Within SevenNet-0 (machine-learned potential), Zr2NbC2 in No. 71 is found to have a cell volume per atom of 15 Å³ per atom.
Within rev-vdW-DF2, calcium astatide in No. 164 ((0001) in-plane biaxial strain of +2%) is found to have an effective mass of electrons of 0.20 m_e.
NiRu2Ti in No. 123 was studied in RPA@r²SCAN, where its formation energy per atom equals -0.3 eV atom⁻¹.
LiSnCl3 in Pm was studied in SOGGA (remark: without LO-TO splitting), where its highest optical phonon frequency at Γ equals 358 cm-1.
Ca2Si3O8 in C2/m (+1% biaxial strain in the (001) plane) was studied in GGA-PBEsol, where its median of the optical transition energies equals 11.67 eV, its strain energy equals 1.305 meV atom⁻¹ and its mean biaxial stress (tension positive) equals 2.276 GPa.
Ta2VScO8 in No. 3 (under biaxial strain of +3% in the (001) plane, other dimensions fixed) was studied in GGA-PBEsol, where its calculated bandgap equals 0.0 eV.
MnLiNa2H6 in No. 164 was studied in GGA-PBEsol, where its D_calc equals 1.704 g/cm³, its mean NN distance equals 1.834 Å, its unit cell dimension a equals 5.110 Å, its lattice parameter c equals 4.909 Å and its average distance from the Na site to its 18 nearest neighbors equals 2.894 Å.
C18H10O4 in P-1 was studied in OFR2, where its calculated E_g (direct) equals 1.542 eV.
Within MGGAC, C17H22O5S in No. 1 (at a pressure of 3 GPa) (remark: doubtful) is found to have an orientationally averaged effective hole mass (harmonic average) of 4.014 m_e.
Within GGA-PBEsol, Fe6Co in R-3m (at 3 GPa) is found to have a cell volume per atom of 11 Å³ per atom.
Within GGA-PBEsol, InPd4Co in No. 65 (constrained to the AuPd4In lattice) is found to have an aggregate compressional wave velocity V_P of 4.128 km s⁻¹, a v_t (polycrystal) of 1.989 km s⁻¹ and a Θ_D (elastic) of 265.9 K.
Within HSE, HgCd4STe4 in No. 160 is found to have a formation energy per atom of -0.5 eV atom⁻¹.
Within HSE12s, Cu2PbSr3O6 in No. 2 (P-1 configuration, 44% heteroatomic pairs) (remark: doubtful: this method may have relaxed the cell to another structure than the given one) is found to have a cell volume per atom of 15 Å³ per atom.
BiCeTe in No. 129 ((100) in-plane biaxial strain of -4.5%) was studied in GGA-PBEsol, where its spin polarization near E_F equals 85.14 %, its largest atomic spin magnetic moment equals 0.649 Bohr magnetons, its strain energy equals 34.80 meV atom⁻¹ and its mean biaxial stress (tension positive) equals -4.428 GPa.
Within PET-OMat-S (machine-learned potential), Ag3CuLaSi2 in No. 38 is found to have a formation energy per atom of -0.3 eV atom⁻¹.
SnHg3Se2Te2 in No. 123 was studied in PET-OMAD-S (machine-learned potential), where its elastic modulus C44 equals 13.56 GPa, its VRH Poisson's ratio equals 0.358, its aggregate compressional wave velocity V_P equals 3.055 km s⁻¹, its v_t (polycrystal) equals 1.437 km s⁻¹ and its Θ_D (elastic) equals 163.0 K.
Within r²SCAN+rVV10, stannite-type InMn2CuSe4 in No. 121 (uniaxially strained by -0.5% along [110]) is found to have an orientationally averaged effective hole mass (harmonic average) of 1.253 m_e, a largest atomic spin magnetic moment of 4.328 Bohr magnetons, a strain energy of 0.096 meV atom⁻¹ and a uniaxial tensile stress (negative in compression) of -0.256 GPa.
Bi2ZrHf3P2 in No. 156 was studied in GGA-PBEsol, where its DOS within ~0.2 eV of E_F equals 0.267 states/eV per atom, its Voigt–Reuss–Hill shear modulus equals 68.03 GPa, its Young's modulus E in the Hill approximation equals 171.8 GPa, its elastic modulus C11 equals 179.8 GPa, its elastic modulus C12 equals 79.00 GPa and its elastic modulus C13 equals 94.36 GPa.
NaNbS2 in P-6m2 (-3% biaxial strain in the (0001) plane, other dimensions held) was studied in HLE17 (remark: doubtful), where its orientationally averaged effective hole mass (harmonic average) equals 0.697 m_e.
Within GGA-PBEsol, ordered Hf0.8Ti0.2C in No. 166 (constrained to the Ta4TiC5 lattice) is found to have a DOS within ~0.2 eV of E_F of 0.144 states/eV per atom.
Within r²SCAN, Hf2B3C in No. 44 (uniaxially strained by -2% along [010]) is found to have a first-shell B bond distance (max.) of 1.803 Å and a mean transverse strain ε_trans of 0.523 %.
InRu4Nb3 in No. 166 was studied in r²SCAN, where its cell volume per atom equals 16 Å³ per atom.
cubic perovskite lead titanate was studied in HSE, where its calculated E_g (direct) equals 2.557 eV.
Within SevenNet-0 (machine-learned potential), FeCu2BaS4 in No. 121 is found to have a Voigt–Reuss–Hill shear modulus of 13.86 GPa, a Young's modulus E in the Hill approximation of 38.23 GPa, an elastic modulus C11 of 80.10 GPa, an elastic modulus C12 of 55.05 GPa, an elastic modulus C13 of 41.67 GPa and an elastic modulus C33 of 56.04 GPa.
Within r²SCAN, La4Ru4AlGa in C2 is found to have a cell volume per atom of 22 Å³ per atom.
Ni3Zn2Co2 in No. 160 was studied in SevenNet-l3i5 (machine-learned potential), where its Voigt–Reuss–Hill shear modulus equals 45.93 GPa, its Young's modulus E in the Hill approximation equals 125.0 GPa, its elastic modulus C11 equals 259.2 GPa, its elastic modulus C12 equals 139.6 GPa, its elastic modulus C13 equals 82.35 GPa and its elastic modulus C33 equals 230.3 GPa.
Cd5S2SeTe2 in No. 107 (at a pressure of 2 GPa) was studied in r²SCAN, where its cell volume per atom equals 24 Å³ per atom.
PdO2F in No. 20 was studied in PBEsol+DMFT, where its maximum long-time d-shell magnetic moment in the paramagnetic phase equals 0.711 Bohr magnetons and its maximum instantaneous local moment of a d shell equals 1.277 Bohr magnetons.
Within AM05, Mn2STe in Pmc21 is found to have a calculated bandgap of 0.0 eV.
Within PET-MAD-S 1.6 (machine-learned potential), Ba4SiF4 in No. 12 is found to have a formation energy per atom of -2.8 eV atom⁻¹.
Within PET-OMat-S (machine-learned potential), Co5PtCu in I4mm is found to have a formation energy per atom of 0.0 eV atom⁻¹.
Within WC, Mn2WGe in No. 123 ((001) in-plane biaxial strain of +2.25%) is found to have a cell volume per atom of 13 Å³ per atom.